Calculated properties

* SnGeOF2 (C2/m, monoclinic): r²SCAN+rVV10 hole band mass in a direction inclined at 8° to [001] 0.99 mₑ, hole effective mass along the b axis 1.5 mₑ, hole mass 8° off the bc-plane normal 3.0 mₑ
* K2BeF4 (Pnma, orthorhombic): r2SCAN meta-GGA m*h,a 13 mₑ, hole effective mass along the b axis 13 mₑ, hole effective mass along the c axis 21 mₑ
* BaAlSbSe4 (P21/m, monoclinic): r²SCAN+rVV10 hole effective mass along the b axis 0.64 mₑ, hole effective mass at 16 degrees from the direction perpendicular to the ab plane 1.4 mₑ, hole band mass in a direction inclined at 16° to [100] 3.7 mₑ
* Eu2TmTaO6 (C2/m, monoclinic): r2SCAN meta-GGA hole effective mass along the c axis 38 mₑ